First-principles data

1. diamond-cubic germanium (space group Fd-3m, no. 227), substitutional P impurity complexed with interstitial H (P_{Ge}–H_{i}), at the measured lattice, charge 0, C3v symmetry, local vibrational mode: the highest of 4, mainly a stretch of Ge-H: PBEsol (remark: the structure may be metastable in r2SCAN) harmonic wavenumber (64-site cell, one k-point) 1586 cm-1
2. gas-phase abstraction Ru(cymene)(chd) + H → Ru(cyclo[C(CH(CH3)2)CHCHC(CH2)CHCH])(chd) + H2, chd: 1,3-cyclohexadiene, cymene: p-cymene: transition-state theory with Eckart tunneling on r2SCAN-D4//ωB97X-D3(BJ) (remark: not checked against measurements) log10 of the rate constant in cm³ molecule⁻¹ s⁻¹ (100 °C, high-pressure limit) -10.1, log10 of the rate constant in cm³ molecule⁻¹ s⁻¹ (200 °C, high-pressure limit) -10.3, log10 of the rate constant in cm³ molecule⁻¹ s⁻¹ (300 °C, high-pressure limit) -10.3, log10 of the rate constant in cm³ molecule⁻¹ s⁻¹ (400 °C, high-pressure limit) -10.4
3. gaseous MoCl2(OMe), name: dichloro(methoxo)molybdenum: binary-encounter-Bethe (BEB) theory on Hartree-Fock orbitals with an ωB97M-V threshold (remark: not checked against measurements; Hartree-Fock's electronic state may differ from DFT's) total electron-impact ionization cross section at 70 eV 14.3 Å², total electron-impact ionization cross section at 100 eV 14.1 Å², total electron-impact ionization cross section at 200 eV 11.3 Å², total electron-impact ionization cross section at 500 eV 6.73 Å², total electron-impact ionization cross section at 1000 eV 4.10 Å²
4. gaseous C2H2, 10 Pa in N2 carrier gas at 100 Pa: unimolecular rate theory on PBE0-D3(BJ) (remark: the same calculation in ωB97M-V missed its lab check on main-group rates; faster routes may be missing) log10 of an upper bound on the total one-step unimolecular decomposition rate in s⁻¹ (100 °C) -63.4, log10 of an upper bound on the total one-step unimolecular decomposition rate in s⁻¹ (200 °C) -47.3, log10 of an upper bound on the total one-step unimolecular decomposition rate in s⁻¹ (300 °C) -36.9, log10 of an upper bound on the total one-step unimolecular decomposition rate in s⁻¹ (400 °C) -29.5
5. the aqueous cleavage of the Si-O bond of SiF3-OB(OH)2 (a cluster model of borosilicate glass) by water, 3 further explicit waters, in pure water, associative path: ωB97M-V/C-PCM//B3LYP-D4 (remark: this method missed its lab check) Gibbs energy of the product complex relative to the separated reactants (25 °C) 6.2 kJ/mol
6. pair of neutral Ca and Mn atoms in vacuum, head-on impact, CM-frame energies, lowest electronic state obtained: scalar-relativistic r2SCAN (remark: not checked against measurements) distance of closest approach (at 1 eV) 2.006 Å, distance of closest approach (at 3 eV) 1.682 Å, distance of closest approach (at 10 eV) 1.409 Å, distance of closest approach (at 30 eV) 1.168 Å, distance of closest approach (at 100 eV) 0.907 Å, distance of closest approach (at 300 eV) 0.694 Å
7. Ru(0001)-p(2×2)-O (θ = 1/4, hcp sites), C atom (bonded to 2 H and 2 C; one of 2 alike) of intact adsorbed BuSH, 0.99 nm⁻² coverage: r2SCAN on r2SCAN+rVV10 geometries Bader charge of C (ground state) 0.08 e, range of the initial-state C 1s shifts over the like atoms (highest less lowest) 0.22 eV
8. amorphous indium gallium zinc oxide with an atomic ratio of In:Ga:Zn = 1:3:2, O atom (bonded to 2 In, 1 Ga and 1 Zn; to 2 In and 1 Ga without the defect; 3.23 Å from the defect) at interstitial H (charge -1; as a hydroxyl; nearest metals Zn at 2.4 Å, In at 2.7 Å, Ga at 2.7 Å, Zn at 2.7 Å and In at 2.8 Å): LAK on r2SCAN geometries (remark: such values missed their lab check; a learned potential made the glass; metals trap two of the electrons, and in HSE06 such forms are almost never as stable as charge +1; includes a lasting rearrangement of the glass) quadrupole coupling C_Q of ¹⁷O 3.39 MHz
9. the asymmetric 33.6° grain boundary (-2 -13 5)/(-3 -3 2) (Σ33) in L12 Al3Sc: PBEsol + Landauer transport (remark: the same calculation in r2SCAN missed its lab check on pure metals' clean boundaries; a lower structure may exist; a form of nearly equal energy has another resistance) specific resistance 1.90 fΩ m², mean electron reflection probability (incident from the (-2 -13 5) grain) 52.9 %, mean electron reflection probability (incident from the (-3 -3 2) grain) 50.8 %, Landauer conductance per area 0.2729 ×10¹⁵ S/m²
10. Ti(OMe)4 adsorbed on Si(100)-(2×1), with one Cl on each dimer atom, coverage 0.85 per nm², reacted: TiC4H12O4Cl (with Cl from the surface, on Si): r2SCAN+rVV10 (remark: not checked against measurements; counts from the monomer, though the vapour can be largely dimers; other products may be lower) reactive adsorption energy from the gas (negative if exothermic) -0.83 eV
11. C15 YIr2 (space group Fd-3m, no. 227), crystal structure from r2SCAN: LAK product ρλ of resistivity and mean free path (constant mean free path) 25.1 ×10⁻¹⁶ Ω m²
12. alpha-quartz silicon(IV) oxide (space group P3221, no. 154), Mg-on-Si substitution complexed with interstitial H (Mg_{Si}–H_{i}), charge 0, spin 1/2, about C1 symmetry, nucleus: O with 1 Si at 1.61 Å and 1 Mg at 1.89 Å, with the most spin: HSE06 isotropic ¹⁷O hyperfine coupling a -30.7 MHz, axial ¹⁷O hyperfine coupling b (A∥ = a + 2b) -76.0 MHz, quadrupole coupling eQVzz/h of ¹⁷O -7.68 MHz, field-gradient asymmetry η 0.83, net spin on the atom (in its Voronoi cell) 0.484 electrons, net s spin on the atom (in its PAW sphere) 0.007 electrons